formula & symmetry & case & theory & remark & formation energy [eV] \\
\hline
Mg3Y3IrZn2 & P31m & neutral Zn-on-Y antisite, 27-atom cell, from the pure elements & r2SCAN+SOC & doubtful: it includes the strain energy of another functional's geometry & 1.46 \\
AlNNbTi & P$\bar{6}$m2 & neutral Nb antisite on the Al site (next to 6 Al and 6 Nb), pure-element reservoirs, 32-atom supercell & PET-OMat-S (machine-learned potential) & - & 1.09 \\
Hf$_4$InMgN$_2$ & P$\bar{6}$m2 & neutral N vacancy, pure-element reservoirs, 32-atom supercell & SevenNet-l3i5 (machine-learned potential) & - & 3.47 \\
CaLa2SbN & P4/mmm & neutral La vacancy, 30-atom cell, from the pure elements & MACE-MPA-0 (machine-learned potential) & - & 0.46 \\
W2Ag2CuAl3 & P4mm & neutral Cu-on-Ag antisite, 32-atom cell, from the pure elements & DFT (r2SCAN) & - & -0.40 \\
Ir3Ni5Si8 & Cm & neutral Ni vacancy (next to 2 Ir, 2 Ni and 6 Si), 32-atom cell, from the pure elements & DFT (r2SCAN) & - & 2.35 \\
BI$_{12}$Zr$_6$ & R$\bar{3}$ & neutral B self-interstitial, pure-element reservoirs, 38-atom supercell & PET-OMAD-S (machine-learned potential) & - & 0.89 \\
AlN$_8$Sc$_4$Y$_3$ & P2 & neutral Al antisite on the Sc site (site 4 of 4), pure-element reservoirs, 32-atom supercell & PET-OMat-S+D3(BJ) (machine-learned potential) & - & 2.17 \\
HgSe$_3$Te$_3$Zn$_5$ & P3m1 & neutral Se antisite on the Zn site (site 3 of 5), pure-element reservoirs, 36-atom supercell & BLYP & doubtful: it includes the strain energy of another functional's geometry & 2.91 \\
Bi$_2$RhTi$_4$ & C2/c & neutral Bi antisite on the Rh site, pure-element reservoirs, 28-atom supercell & r2SCAN+SOC & doubtful: it includes the strain energy of another functional's geometry & 2.94 \\
Ca2RuPt3Si4 & P-4m2 & neutral Pt vacancy (5-fold site), 30-atom cell, from the pure elements & hybrid DFT (HSE06) & doubtful: it includes the strain energy of another functional's geometry & 3.13 \\
V5Pd7 & C2/m & neutral V vacancy (next to 8 Pd and 4 V), 36-atom cell, V-rich & DFT (PBEsol) & - & 1.88 \\
CaF$_8$LiU & I$\bar{4}$ & neutral H interstitial, pure-element reservoirs, 33-atom supercell & SevenNet-0 (machine-learned potential) & - & -0.12 \\
ordered HfSe$_{0.5}$Te$_{1.5}$ & P$\bar{3}$m1 & neutral Li interstitial, pure-element reservoirs, 36-atom supercell & SevenNet-0+D3(BJ) (machine-learned potential) & - & -1.51 \\
Ca$_3$MgPd$_8$ & Cm & neutral C interstitial, pure-element reservoirs, 36-atom supercell & PET-OMAD-S (machine-learned potential) & - & 1.75 \\
Ni$_5$ScSn$_5$Zr$_4$ & R3m & neutral Zr antisite on the Sn site (site 3 of 5), pure-element reservoirs, 45-atom supercell & SOGGA11 & doubtful: it includes the strain energy of another functional's geometry & 2.97 \\
Mo$_2$N$_4$TaW & C2 & neutral C interstitial, pure-element reservoirs, 24-atom supercell & PET-OMat-S (machine-learned potential) & - & 3.44 \\
CoNi2Cu3Al6 & Cmmm & neutral Al vacancy (14-fold site), 24-atom cell, from the pure elements & hybrid DFT (HSE06) & doubtful: it includes the strain energy of another functional's geometry & 2.09 \\
Ag4Al3 & R3m & neutral Ag interstitial, 28-atom cell, Al-rich & hybrid DFT (HSE06) & doubtful: it includes the strain energy of another functional's geometry & 3.95 \\
TaVW4 & P4/mmm & neutral W vacancy (next to 4 Ta, 1 V and 9 W), 24-atom cell, from the pure elements & AM05 & doubtful: it includes the strain energy of another functional's geometry & 4.29 \\
GaNiTa & F$\bar{4}$3m & neutral Ga vacancy, pure-element reservoirs, 24-atom supercell & DFT (PBEsol) & - & 4.62 \\
Al$_2$NbO$_8$Ta & Cm & neutral Al vacancy (site 1 of 2), pure-element reservoirs, 36-atom supercell & MACE-MPA-0 (machine-learned potential) & - & 11.46 \\
Br$_7$Mn$_2$Rb$_3$ & I4/mmm & neutral Mn vacancy, pure-element reservoirs, 24-atom supercell & hybrid DFT (HSE06) & not the ground state; doubtful: it includes the strain energy of another functional's geometry & 4.53 \\
AlC$_2$Hf$_3$ MAX phase & - & neutral C vacancy, pure-element reservoirs, 36-atom supercell & DFT (r2SCAN) & - & 3.25 \\